DFT results

Compound, Space group, Case, Method, Remark, Result
cubic boron nitride, -, "Cr(B) center, 1 in 27", LDA+U, -, total magnetization of the cell 3 Bohr magnetons; maximum local spin moment 2.696 Bohr magnetons
zinc-blende BeS, F-43m, "Sn substituting for S, 1 in 16", rSCAN, -, total magnetization of the cell 2 Bohr magnetons; maximum local spin moment 0.603 Bohr magnetons
Ba4N2FBr, R-3m, "Ge substituting for N, 1 in 8", PBEsol+D3(BJ), -, total magnetization of the cell 1 Bohr magnetons; maximum local spin moment 0.371 Bohr magnetons
MnCoNi6, C2/m, "neutral H(i) center, 32-atom cell", HSE, "doubtful: the cells may be in different spin or electronic states, so their differences needn't come from the stated change", total magnetization of the cell 42.2 Bohr magnetons
CuZn3InS5, P1, "Cl substituting for S (site 2 of 10), 5% Cl", r²SCAN, -, total magnetization of the cell 1 Bohr magnetons; maximum local spin moment 0.237 Bohr magnetons
ordered Sr0.25Ca0.75O, Pm-3m, "Ag(Sr) center, 1 in 4", r²SCAN, -, total magnetization of the cell 1 Bohr magnetons; maximum local spin moment 0.347 Bohr magnetons
MgVO3, Cmcm, "Zn(V) center, 12.5% Zn", BEEF-vdW, -, total magnetization of the cell 5.001 Bohr magnetons; maximum local spin moment 0.919 Bohr magnetons
In4Al2NP5, Pm, "neutral P interstitial, 24-atom cell", GGA-PBEsol, doubtful: the cell isn't fully relaxed, total magnetization of the cell 0.626 Bohr magnetons; maximum local spin moment 0.090 Bohr magnetons
titanium trisulfide (TiS3), P2_1/m, "Bi(Ti) center, 1 in 8", rVV10, doubtful, total magnetization of the cell 0.392 Bohr magnetons; maximum local spin moment 0.030 Bohr magnetons
Cd7Se5Te2, I-4m2, "neutral Cd(Te) center, 28-atom cell", HSE, doubtful, total magnetization of the cell 0.000 Bohr magnetons
tetragonal SrTiO₃, -, "substitutional potassium on the titanium site, 1 in 8", GGA-PBEsol, -, total magnetization of the cell 2.961 Bohr magnetons; maximum local spin moment 0.290 Bohr magnetons
chalcopyrite AgAlSe2, I-42d, "Zr substituting for Al, 1 in 10", TASK, -, total magnetization of the cell 0.989 Bohr magnetons; maximum local spin moment 0.732 Bohr magnetons